With RPBE on rescaled rev-vdW-DF2 geometries, we obtain for Sc_Ni in NiSi(111) (Ni/Si-terminated, site depth 1.7 Å) (scandium atom shifts off its nominal site on relaxing, crystal axes b < a < c) (remark: the same calculation in rev-vdW-DF2 missed its lab check on pure metals; a host atom moved far off its site; metastable, as a structure with a displaced host atom lies lower; reference state: metastable, as a structure with a displaced host atom lies lower) a segregation energy relative to the equivalent site 4.0 Å below the surface (negative if this site is favored) of -1.30 eV.
Calculations on Ca on Ti's site at the I2 stacking fault on (0001) in Ti (P63/mmc) with RPBE on r2SCAN geometries (remark: not checked against measurements) yield a segregation energy at the site closest to the fault plane (negative = bound) of -0.150 eV.
With rev-vdW-DF2, we obtain for Ta in place of one Al atom 2.9 Å below the Al-terminated NiAl(100) surface (remark: this method missed its lab check on pure metals) a segregation energy relative to the equivalent site 5.7 Å below the surface (negative if this site is favored) of -0.20 eV.
With r2SCAN (VASP), we obtain for the Li interstitial at the (4,4) quadruple Shockley stacking fault on the (0001) plane of carborundum (P6_3mc, No. 186) (4H, Zhdanov sequence towards the Si face, q = +1) (remark: not checked against measurements; uncertain by about 0.01 eV from the potential step across the fault) an E_seg to the most favorable site near the polar fault's center, referenced to the side where the guest is lower in energy (negative = binding) of 0.066 eV.